Computed values

[optB86b-vdW on r2SCAN geometries] hexagonal TaN in P6̄2m, Au impurity, rich limits set by the pure elements or spontaneous vacancies, ignoring other compounds (remark: not checked against measurements; may not be converged with the cell's size; this route is in doubt): equilibrium activation energy for diffusion by the interstitial mechanism, relative to its most stable site (Ta-rich limit) = 7.40 eV, equilibrium activation energy for diffusion by the interstitial mechanism, relative to its most stable site (N-rich limit) = 10.08 eV